First-principles data

- Bi₂AuO₅ [P4/ncc]: r2SCAN meta-GGA Fermi-level density of states 0.44 per eV per atom
- Pd₂Pt₃Cu₂ [C2/m]: r2SCAN meta-GGA Fermi-level density of states 1.07 per eV per atom
- Ca₂RuZnN [P4/mmm]: r2SCAN meta-GGA Fermi-level density of states 0.44 per eV per atom
- Sr₂MgIn₇ [P4̄m2]: r2SCAN meta-GGA Fermi-level density of states 0.25 per eV per atom
- SrMgGa₂Si [Imm2]: r2SCAN meta-GGA Fermi-level density of states 0.26 per eV per atom
- Ba₅Mg₄Ag₄ [I4/m]: r2SCAN meta-GGA Fermi-level density of states 0.78 per eV per atom
- LaYC [Pmmn]: r²SCAN+rVV10 Fermi-level density of states 0.73 per eV per atom
- Mn₃SnC [Pm3̄m]: r2SCAN meta-GGA Fermi-level density of states 0.77 per eV per atom